Simulation summary

| crystal | case | method | remark | infrared intensity per cell for polarization perpendicular to the surface [km/mol] |
|---|---|---|---|---|
| otherwise H-terminated Si(001)-2×1 | band of the wag of AsH2 bonded to Ge (one mode per cell) at the reacting site after the step AsH3(g) → AsH2* + H* (at the two atoms of one dimer (bare Ge and bare Ge)), 2.4 nm² cell | DFT (PBEsol) | not checked against measurements; the product may have lower forms | 5.5 |
| α-cristobalite SiO2(101) slab bearing 4.9 single silanols (≡Si-OH) per square nanometer of surface | band of the Si-O stretch of O bonded to Hf and Si (one mode per cell) at the reacting site after the step O-H* + Hf(NEtMe)4 → O-Hf(NEtMe)3* + HNEtMe, 1.6 nm² cell | rev-vdW-DF2 | not checked against measurements; the product may have lower forms | 6.9 |